Calculated properties

Formula	Space group	Case	Method	Remark	Result
CrTi2SiC4	P3m1	-	PET-OMat-S (machine-learned potential)	-	lowest optical phonon frequency at Γ (imaginary shown as negative) 107.9 cm-1
TaCo4Si5	P4/mmm	-	PBEsol	-	lowest optical phonon frequency at Γ (imaginary shown as negative) 68.76 cm-1
MnRhCoSi	F-43m	-	MACE-MPA-0 (machine-learned potential)	-	lowest optical phonon frequency at Γ (imaginary shown as negative) 191.6 cm-1
PuCoC2	Amm2	biaxially strained by +2.25% in the (001) plane, cell otherwise fixed	PBEsol	-	lowest optical phonon frequency at Γ (imaginary shown as negative) 157.7 cm-1
Sr2Zn2GeSn	P-6m2	-	HSE12s	-	lowest optical phonon frequency at Γ (imaginary shown as negative) 66.86 cm-1
C12H12CrO6	R3	at 0.5 GPa	PET-OMAD-S+D3(BJ) (machine-learned potential)	-	lowest optical phonon frequency at Γ (imaginary shown as negative) 71.44 cm-1
Nb6Mo	C2/m	-	PET-OMat-S (machine-learned potential)	-	lowest optical phonon frequency at Γ (imaginary shown as negative) 91.54 cm-1
KAuCdTe2	P2/c	-	PET-MAD-S 1.6 (machine-learned potential)	-	lowest optical phonon frequency at Γ (imaginary shown as negative) 28.35 cm-1
TaNbFe	Fmmm	-	PBEsol	-	lowest optical phonon frequency at Γ (imaginary shown as negative) 90.86 cm-1
HfOS	P213	uniaxial [001] strain of +3%, laterally clamped	PBEsol	-	lowest optical phonon frequency at Γ (imaginary shown as negative) 99.01 cm-1; ε_∞ (isotropic average) 7.253; long-wavelength refractive index n_∞ averaged over polarisation directions 2.693
Sr2CoGe	R3m	-	PBEsol	-	lowest optical phonon frequency at Γ (imaginary shown as negative) 73.64 cm-1
Ta3MoCo3Al	P-6m2	-	EAM (force field)	doubtful: it relaxed to a cell whose proportions differ from the given one's by over 8%	lowest optical phonon frequency at Γ (imaginary shown as negative) 43.82 cm-1
C18H16N2O4	P-1	-	r²SCAN+D3(BJ)	-	lowest optical phonon frequency at Γ (imaginary shown as negative) 60.12 cm-1
MnPt2Sb	I4/mmm	-	PBEsol	-	lowest optical phonon frequency at Γ (imaginary shown as negative) 66.00 cm-1
SrPt2Zn3	Cmcm	-	PET-OMat-S (machine-learned potential)	-	lowest optical phonon frequency at Γ (imaginary shown as negative) 62.84 cm-1
Ta4Mo	R-3m	-	PBEsol	-	lowest optical phonon frequency at Γ (imaginary shown as negative) 127.3 cm-1
Nb8Pb	I4/mmm	-	PET-OMAD-S (machine-learned potential)	-	lowest optical phonon frequency at Γ (imaginary shown as negative) 66.85 cm-1
Y2ZnIn	Amm2	-	PET-MAD-S 1.6 (machine-learned potential)	-	lowest optical phonon frequency at Γ (imaginary shown as negative) 95.15 cm-1
NiCuZn2Se4	I-42m	-	PET-OMat-S (machine-learned potential)	-	lowest optical phonon frequency at Γ (imaginary shown as negative) 67.83 cm-1
SrMg2Nb2O8	R3m	-	SevenNet-l3i5 (machine-learned potential)	-	lowest optical phonon frequency at Γ (imaginary shown as negative) -103.8 cm-1
Ni2AuIn2	P3m1	-	PET-OMat-S (machine-learned potential)	-	lowest optical phonon frequency at Γ (imaginary shown as negative) 80.06 cm-1
Hf2ZrNiSi4	Pmm2	-	PET-OMat-S (machine-learned potential)	-	lowest optical phonon frequency at Γ (imaginary shown as negative) 25.38 cm-1
In5N3P2	R3m	-	MACE-MPA-0 (machine-learned potential)	-	lowest optical phonon frequency at Γ (imaginary shown as negative) 38.58 cm-1
InCr5S8	C2/m	-	MACE-MPA-0 (machine-learned potential)	-	lowest optical phonon frequency at Γ (imaginary shown as negative) -28.59 cm-1